First-principles data

We ran PBE on a (001)-oriented monoclinic AlTaO4 surface (C2/m, #12) (thickness t = 6.2 Å) and found that its electron affinity is 2.55 eV.
We ran PBE on triclinic Zn4SiGe3N8 (P1, #1) and found that its hole mass (harmonic mean over directions) is 1.171 m_e, its shear modulus (Hill average) is 77.52 GPa, its Young's modulus (Hill average) is 199.1 GPa, its highest zone-centre vibration of the computed cell is 807.1 cm⁻¹, its energy of mixing from ZnGeN2 and ZnSiN2 in the P21/c structure is 3.727 meV/atom and its Poisson's ratio (Hill average) is 0.284.
We ran PBE on a neutral Li-on-Ta antisite in ferroelectric LiTaO3 (R3c) (40-atom cell) and found that its mean outward shift of the defect site's first shell of neighbours is 0.117 Å and its largest shift of a host atom is 0.280 Å.
We ran SevenNet-0 (machine-learned potential) on monoclinic ZnSnO3 (C2/m, #12) and found that its volume is 12.7 Å³ per atom.
We ran HSEsol on MoCr3O8 (Pm) and found that its largest spin moment on one atom is 2.307 μB.
When the point defect In_Hg in defect chalcopyrite HgGa2S4 (1 out of 5) is calculated with PBE, the substitution energy is 0.03 eV.
We ran MACE-MPA-0 (machine-learned potential) on the (110) surface of NiCuAl2 (P4/mmm) (6.1 Å film) and found that its surface energy is 1.23 J/m².
When the point defect Tl_Sn in trigonal SnGe5Si2 (P3m1, #156) (1 out of 4) is calculated with PBE, the density of states within about 0.4 eV of the Fermi level is 0.102 states/eV per atom.